First-principles data

amorphous InGaZnO4, O atom (bonded to 1 In, 2 Ga and 1 Zn; 2.87 Å from the defect) at an O vacancy (charge 0; the missing O was bonded to 1 Ga and 3 Zn; nearest metals Ga at 1.5 Å, Zn at 1.5 Å, Zn at 2.6 Å, Zn at 2.7 Å and Ga at 3.6 Å)
functional: LAK on r2SCAN geometries
remark: such values missed their lab check; a learned potential made the glass
C_Q(¹⁷O): 3.53 MHz

isolated neutral Zn–Pt diatomic system, lowest electronic state found, relative to the separate atoms
functional: scalar-relativistic ωB97M-V
remark: not checked against measurements
interaction potential at an internuclear distance of 0.8 Å: 467.3 eV
interaction potential at an internuclear distance of 0.9 Å: 282.9 eV

NiCl2(10-14), ligand transfer Cl* + HI → I* + HCl, which hands I to a top Ni atom (originally bonded to 5 Cl), 1.44 nm² cell
functional: r2SCAN+rVV10
equilibrium length of the newly formed I-Ni bond in the optimized product structure: 2.68 angstrom

isolated neutral O–Zr diatomic system, lowest electronic state found, relative to the separate atoms
functional: scalar-relativistic LDA
remark: not checked against measurements
interaction potential at an internuclear distance of 0.15 Å: 10522.7 eV
interaction potential at an internuclear distance of 0.2 Å: 6177.0 eV
interaction potential at an internuclear distance of 0.25 Å: 3920.9 eV
interaction potential at an internuclear distance of 0.3 Å: 2574.4 eV
interaction potential at an internuclear distance of 0.35 Å: 1749.1 eV
interaction potential at an internuclear distance of 0.4 Å: 1229.4 eV

freestanding (111)-oriented HfO<sub>2</sub> thin film 5 cation layers thick, cut from the ferroelectric orthorhombic Pca2_1 phase, polar axis c, at -3% biaxial strain, with 1 × (OH⁻ added on the positive face and H⁺ added on the negative face) per 42 Å² cell
functional: r2SCAN on r2SCAN+rVV10 geometries
remark: not checked against measurements; sensitive to the arrangement of H
E<sub>vac</sub>(P+ face) − E<sub>vac</sub>(P− face): 0.03 eV

the gas-phase dissociation WF4Cl2⁻ → WF3Cl2⁻ + F
functional: ωB97M-V//ωB97X-D3(BJ)
remark: not checked against measurements
dissociation energy D_0: 4.99 eV

gaseous RuH2(CO)2, name: dicarbonyldihydridoruthenium
functional: binary-encounter-Bethe (BEB) theory on Hartree-Fock orbitals with an ωB97M-V threshold
remark: not checked against measurements; Hartree-Fock's electronic state may differ from DFT's
σ<sub>ion</sub> (total, electron impact, 10 eV): 0.173 Å²
σ<sub>ion</sub> (total, electron impact, 12 eV): 0.582 Å²
σ<sub>ion</sub> (total, electron impact, 15 eV): 1.83 Å²
σ<sub>ion</sub> (total, electron impact, 20 eV): 3.95 Å²
σ<sub>ion</sub> (total, electron impact, 30 eV): 7.53 Å²
σ<sub>ion</sub> (total, electron impact, 50 eV): 10.6 Å²

Hf3≡O• dangling bond near the a-HfO<sub>2</sub>/1L WS<sub>2</sub> interface, 1.5 Å into the amorphous HfO2 from interface 2
functional: HSE06+D3(BJ)
remark: one site in one model; one charge is only metastable; this method missed its lab check
E<sub>t</sub> − E<sub>V</sub> (0/-1, ML WS<sub>2</sub>): -0.07 eV
transition level below conduction band of monolayer WS2 (0/-1): 2.14 eV
(0/-1) charge transition level above the a-HfO<sub>2</sub> VBM: 1.27 eV
thermodynamic transition level (0/-1), energy below the conduction band minimum of amorphous HfO<sub>2</sub>: 4.28 eV

α-cristobalite SiO<sub>2</sub> (101) with silanol number α<sub>OH</sub> = 4.9 nm⁻² (single silanols), C atom (in C3H9Si; bonded to 3 H and Si; one of 3 alike) of the adsorbed product of the step O-H* + SiMe3Cl → O-SiMe3* + HCl, coverage 0.61 per nm²
functional: r2SCAN ΔSCF on r2SCAN+rVV10 geometries
remark: not checked against measurements; the product may have lower forms
ΔE<sub>B</sub>(C 1s) relative to C bound to one Si and 3 H in gaseous (CH3)3SiCl: -0.56 eV
initial-state part of the C 1s shift (relative to C bonded to 3 H and Si in gaseous SiMe3Cl): 0.04 eV
final-state (screening) part of the C 1s shift (relative to C bonded to 3 H and Si in gaseous SiMe3Cl): -0.60 eV

tetragonal CuHf<sub>4</sub>P (P4/mcc), r2SCAN structure
functional: HSE
ballistic-limit conductance per cross-sectional area, current crossing the (001) plane: 0.480 ×10¹⁵ S/m²
ballistic-limit conductance per cross-sectional area, current crossing the (100) plane: 0.365 ×10¹⁵ S/m²
ballistic-limit conductance per cross-sectional area, current crossing the (110) plane: 0.381 ×10¹⁵ S/m²
ballistic-limit conductance per cross-sectional area, current crossing the (101) plane: 0.459 ×10¹⁵ S/m²
ballistic-limit conductance per cross-sectional area, current crossing the (111) plane: 0.452 ×10¹⁵ S/m²

hydrogen interstitial close to the amorphous HfO<sub>2</sub>/amorphous SiO<sub>2</sub> interface, 2.1 Å into the amorphous SiO2 from interface 1, bonded to 1 O at charge +1, bonded to 1 Hf + 1 Si at charge -1, Fermi level at the VBM of amorphous HfO2, against H2 molecules
functional: HSE
remark: one site in one model; not converged with the cell's size; its depth differs with its charge; not checked against measurements
defect formation energy in charge state -1: 4.27 eV

Ge-doped InGaZnO<sub>4</sub> (R3m, 11.1% of In sites substituted, 1.4×10²¹ cm⁻³), crystal with Ga and Zn in separate layers, periodic array of neutral dopants, at the undoped r2SCAN lattice, no spin-orbit coupling
functional: r²SCAN
remark: the same calculation in HSE06 missed its lab check
c-axis optical effective mass of the undoped host at the same electron density in the rigid-band approximation: 0.519 m0
optical effective mass perpendicular to the c axis (undoped host, rigid bands, same electron concentration): 0.444 m0

cubic Al (Fm-3m), hop of a single Mo impurity into an adjacent Al vacancy, 2.83 Å jump with fractional vector 0, 0.5, 0.5
functional: GGA-PBEsol
remark: not checked against measurements
energy barrier E<sub>b</sub>: 1.98 eV

H interstitial in amorphous In-Ga-Zn-O (In:Ga:Zn = 2:1:3), 162-atom sample no. 4, Fermi level at the conduction band minimum, against ½H2
functional: HSE
remark: a learned potential made the glass; the activation energy is too high, to judge by measurements; the highest saddle's energy is only estimated
combined formation (lowest) and long-range migration energy, E<sub>f</sub> + E<sub>b</sub>, in the +1 charge state: -0.04 eV

gaseous guan, name: the neutral radical of the N,N'-diisopropyl-2-dimethylamidoguanidinato ligand
functional: binary-encounter-Bethe (BEB) theory on Hartree-Fock orbitals with an ωB97M-V threshold
total electron ionization (EI) cross-section maximum: 28.0 Å²

heavily arsenic-doped 4H-SiC (P6_3mc) with 0.781% silicon-site substitution (3.8×10²⁰ cm⁻³), periodic array of neutral dopants, site beside 4 C (quasi-cubic), at the undoped r2SCAN lattice, a competing form, moved to the site beside 4 C (hexagonal), site symmetry 3m
functional: r²SCAN
remark: not checked against measurements
excess energy over the preferred structure with the dopant on a site of 3m symmetry: 0.02 eV
mean NN distance d<sub>NN</sub> of As: 1.932 angstrom
min. NN distance of As: 1.930 angstrom
maximum nearest-neighbor (NN) distance d<sub>max</sub> of As: 1.940 angstrom
off-centre displacement of arsenic: 0.00 angstrom